Computed values

| Compound | Space group | Case | Theory | Remark | Result |
|---|---|---|---|---|---|
| B<sub>4</sub>Nb<sub>3</sub> | Immm | (001) in-plane biaxial strain of -3%, no out-of-plane cell relaxation | PBE | - | DOS within ~0.2 eV of E<sub>F</sub> 0.280 states/eV per atom; E<sub>strain</sub> 43.57 meV atom⁻¹; mean in-plane normal stress in the tension-positive convention -23.48 GPa |
| α-nickel(II) sulfide | P6<sub>3</sub>/mmc | (0001) in-plane biaxial strain of +2.4%, no out-of-plane cell relaxation | PBE | - | DOS within ~0.2 eV of E<sub>F</sub> 0.722 states/eV per atom; mean Fermi velocity ⟨v<sub>F</sub>⟩ 3.423 10⁵ m/s; E<sub>strain</sub> 14.07 meV atom⁻¹; mean in-plane normal stress in the tension-positive convention 6.677 GPa |
| Hf3Co3GeSi2 | P-6 | - | rVV10 | - | DOS within ~0.2 eV of E<sub>F</sub> 0.678 states/eV per atom; DOS spin polarization near E<sub>F</sub> 4.53 %; largest local spin magnetic moment μ<sub>spin</sub> 0.262 μ_B |
| AgMo | Pmma | at the lattice parameters of MoIr | TPSS | - | DOS within ~0.2 eV of E<sub>F</sub> 0.682 states/eV per atom; mean Fermi velocity ⟨v<sub>F</sub>⟩ 4.607 10⁵ m/s |
| Al<sub>2</sub>AsB<sub>2</sub>N<sub>3</sub> | R3m | under 2 GPa | PBE+D3(BJ) | - | DOS within ~0.2 eV of E<sub>F</sub> 0.096 states/eV per atom |
| Ba<sub>2</sub>HfO<sub>6</sub>Ru | P4/mmm | - | r2SCAN | not the ground state | DOS within ~0.2 eV of E<sub>F</sub> 0.202 states/eV per atom; DOS spin polarization near E<sub>F</sub> -85.22 %; largest local spin magnetic moment μ<sub>spin</sub> 1.544 μ_B |
| ordered In<sub>0.5</sub>Al<sub>0.5</sub>P<sub>0.5</sub>Sb<sub>0.5</sub> | P3m1 | (10-10) in-plane biaxial strain of +2% | PBEsol | - | DOS within ~0.2 eV of E<sub>F</sub> 0.102 states/eV per atom |
| ditantalum boride | P-3m1 | at the lattice parameters of Ta<sub>2</sub>C | PBEsol | - | DOS within ~0.2 eV of E<sub>F</sub> 0.629 states/eV per atom; mean Fermi velocity ⟨v<sub>F</sub>⟩ 4.318 10⁵ m/s; free-carrier plasma energy averaged over all directions 5.143 eV; in-plane Drude plasma frequency 5.558 eV; ħω_p,c 4.191 eV; directionally averaged resistivity–mean free path product 8.886 10⁻¹⁶ Ω m² |